[r2SCAN with HSE06 band edges] wurtzite gallium nitride [P63mc], Si substituting for Ga (Si_Ga), with the pure elements as reservoirs (remark: not checked against measurements): ΔHf (EF = E_VBM + Eg/2) = -1.75 eV, stable charge state q at midgap EF = 1 e
[rev-vdW-DF2 with HSE06 band edges] cuprite (copper(I) oxide), Ba substituting for Cu (Ba_Cu), with the pure elements as reservoirs (remark: not converged with the cell's size; not checked against measurements): ΔHf (EF = E_VBM + Eg/2) = -2.43 eV, stable charge state q at midgap EF = 1 e
[rev-vdW-DF2 with HSE06 band edges] Si2ON2 [Cmc21], interstitial Ag, with the pure elements as reservoirs (remark: a lower state may be missing; not checked against measurements): ΔHf (EF = E_VBM + Eg/2) = 2.51 eV, stable charge state q at midgap EF = 1 e
[rev-vdW-DF2 with HSE06 band edges] wurtzite CdSe [P63mc], interstitial Ni, with the pure elements as reservoirs (remark: a lower state may be missing; not checked against measurements): ΔHf (EF = E_VBM + Eg/2) = 1.40 eV, stable charge state q at midgap EF = 1 e
[DFT-HSE06] 2H-molybdenum diselenide [P63/mmc], W substituting for Mo (W_Mo), with the pure elements as reservoirs (remark: a hybrid suits this metal reservoir poorly; not checked against measurements): ΔHf (EF = E_VBM + Eg/2) = 0.35 eV, stable charge state q at midgap EF = 0.00 e, defect formation energy of the 0 charge state for EF at the valence band edge = 0.35 eV
[DFT-HSE06] alpha-germanium selenide, interstitial Cr (Cr_i), with the pure elements as reservoirs (remark: a lower state may be missing; a hybrid suits this metal reservoir poorly; not checked against measurements): ΔHf (EF = E_VBM + Eg/2) = 0.78 eV, stable charge state q at midgap EF = 1 e, defect formation energy of the +2 charge state for EF at the valence band edge = -0.49 eV, defect formation energy of the +1 charge state for EF at the valence band edge = 0.10 eV, defect formation energy of the 0 charge state for EF at the valence band edge = 1.25 eV
[rev-vdW-DF2 with HSE06 band edges] ordered Hf0.5Zr0.5O2 [P21], C substituting for Hf (C_Hf), an ordered alloy, with the pure elements as reservoirs (remark: not checked against measurements): ΔHf (EF = E_VBM + Eg/2) = 8.84 eV, stable charge state q at midgap EF = 0.00 e
[DFT-HSE06] zirconium silicate (ZrSiO4) [I41/amd], interstitial Ar (Ar_i), with the pure elements as reservoirs (remark: a lower state may be missing; not checked against measurements): ΔHf (EF = E_VBM + Eg/2) = 7.69 eV, stable charge state q at midgap EF = 0.00 e, defect formation energy of the 0 charge state for EF at the valence band edge = 7.69 eV
[r2SCAN with HSE06 band edges] ZnInGaO4 [R3m], B on Zn's site, with the pure elements as reservoirs (remark: not checked against measurements): ΔHf (EF = E_VBM + Eg/2) = -1.72 eV, stable charge state q at midgap EF = 1 e
[DFT-HSE06] rhombohedral lithium niobate [R3c], Cl substituting for O (Cl_O), with the pure elements as reservoirs (remark: not checked against measurements): ΔHf (EF = E_VBM + Eg/2) = 1.79 eV, stable charge state q at midgap EF = 1 e, defect formation energy of the +1 charge state for EF at the valence band edge = -0.82 eV, defect formation energy of the 0 charge state for EF at the valence band edge = 3.72 eV
[r2SCAN with HSE06 band edges] α-silicon nitride [P31c], interstitial Fe (Fe_i), in the growth that favours it most, with chemical potentials relative to the elements of 0 eV for Fe (remark: a lower state may be missing; not checked against measurements): ΔHf (EF = E_VBM + Eg/2) = 3.19 eV
[r2SCAN with HSE06 band edges] quartz (silica) [P3221], Ga substituting for Si (Ga_Si), with the pure elements as reservoirs (remark: not converged with the cell's size; not checked against measurements): ΔHf (EF = E_VBM + Eg/2) = 3.98 eV, stable charge state q at midgap EF = -1 e